## CaAg5In2 (No. 71)
r2SCAN results
density: 7.73 g cm⁻³

## Sr2Ag3RuO6 (No. 12)
r2SCAN results
density: 5.81 g cm⁻³